Calculated properties

the H-doped asymmetric Σ75 (3 -4 0)/(2 -11 10) grain boundary (52.2°) in CsCl-type NiAl (lowest-energy configuration from the search, coverage 3.25 nm⁻²) was studied in LAK + Landauer transport (remark: the same calculation in r2SCAN missed its lab check on pure metals' clean boundaries; may not be converged), where its solute-induced increase in specific grain boundary resistance equals 0.034 fΩ m², its Sharvin-corrected specific resistance equals 0.812 fΩ m², its mean electron reflection probability for incidence from the (3 -4 0) grain equals 45.2 %, its mean electron reflection probability for incidence from the (2 -11 10) grain equals 45.8 % and its Landauer conductance per unit area equals 0.5607 ×10¹⁵ S/m².
A Zn atom (neighbours O at 1.95, 2.07 and 2.17 Å; H at 1.65 Å; nearest metal Zn at 2.80 Å; 1.65 Å from the defect) at an O vacancy holding one H (charge 0; as H on metal; the missing O was bonded to 1 In and 3 Zn; nearest metals Zn at 1.9 Å, Zn at 2.0 Å, In at 2.2 Å, Zn at 2.2 Å and Zn at 3.1 Å) in amorphous In-Ga-Zn oxide (In:Ga:Zn = 5:1:6) was studied in HSE06 on r²SCAN geometries (remark: a learned potential made the glass; it may ionize in a larger cell; this form is never the stable one in HSE06), where its site-projected s spin magnetisation (PAW sphere) equals 0.028 electrons, its p-orbital spin population in the atom's PAW sphere equals 0.038 electrons and its atomic d spin population ρd within the PAW radius equals 0.006 electrons.